According to r2SCAN, a (110) thin film of InP (indium phosphide) (≈8 Å thick, In → Y substitution at the outermost In sites) has an IP of 4.58 eV. According to HSE06@PBE, monoclinic silver carbonate (001) (14.8 Å thin film) has an IP of 7.31 eV. At the PBE level, rutile germanium dioxide (101) (9.7 Å thin film) shows an IP of 7.33 eV. According to LDA, a (10-11) thin film of BaCd₂Sb₂ (≈7-Å-thick layer, indices in the ordered crystal's lattice basis) has an IP of 3.96 eV. According to PBEsol, Rb₂SiBrI₅ (100) [I4mm, #107] (7.9 Å thin film) has an IP of 5.69 eV. At the PBEsol level, SnSeS (110) [Imma, #74] (8.0 Å thin film) shows an IP of 5.81 eV. According to r2SCAN, Zn₃SSe₂ (100) [Cmc2₁, #36] (17.6 Å thin film) has an IP of 6.11 eV. At the HSE06 level, β-lead fluoride (111) (10.4 Å thin film) shows an IP of 7.73 eV. At the PBEsol level, the (100) surface of ZrO2 [P42/nmc] (10.8 Å film) (remark: doubtful: the cells may differ in a second way, such as a distortion that only some of them made, so their differences needn't come from the stated change) shows an IP of 5.82 eV. According to r2SCAN, the (11-20) surface of SnSi5 [P3m1] (8.0 Å film, hydrogen-capped) has an IP of 4.82 eV. According to PBE, ordered Ge₀.₂₅Si₀.₇₅ (100) [C2/m, #12] (H-passivated thin film, t = 19.0 Å) has an IP of 4.64 eV. At the PBE level, the (11-20) surface of In2PSb [P3m1] (8.9 Å film) shows an IP of 4.94 eV. At the PBE level, ordered Cd₀.₅Zn₀.₅Te (11-20) [R3m, #160] (6.8 Å thin film) shows an IP of 5.28 eV. According to LDA, the (100) surface of HfSnO4 [Cmmm] (13.5 Å film) has an IP of 7.78 eV. According to PBEsol, ordered Ge₀.₄Si₀.₆ (100) [C2/m, #12] (H-passivated thin film, t = 9.8 Å) has an IP of 4.50 eV. According to LDA, Ge₄Si₃C (11-20) [R3m, #160] (3.7 Å thin film) has an IP of 4.96 eV.